| Crystal | Case | Method | Remark | Equilibrium charge state for EF = E_VBM of a-In3GaZn2O8 [e] | q(EF = E_CBM), a-In3GaZn2O8 [e] |
|---|---|---|---|---|---|
| oxygen vacancy (V_O) close to the interface between amorphous Al2O3 and amorphous In3GaZn2O8 | at a depth of 2.6 Å in amorphous In3GaZn2O8 from interface 1 | HSE | one site in one model; shallow levels aren't counted; the defect moves or rebonds away from this site; a lower structure may be missing | 2 | 0.00 |
| an O vacancy near the interface of amorphous HfO2 on amorphous In3GaZn2O8 | 5.5 Å into the amorphous In3GaZn2O8 from interface 2, at a site bonded to 1 Ga + 1 In + 1 Zn | HISS | one site in one model; shallow levels aren't counted; a nearby site is lower; a lower state of another sort isn't counted; a lower structure may be missing | 2 | 0.00 |